Computed values

r²SCAN predicts that Ge replacing B (site 1 of 4) in rhombohedral Al3B4N6As [R3m] (25% Ge) has a unit-cell parameter a of 3.003 Å, a cell parameter along the c axis of 53.16 Å, a mean separation between the doped site and its nearest neighbour (NN) of 1.983 Å and a change in average atomic volume of 10.26 %.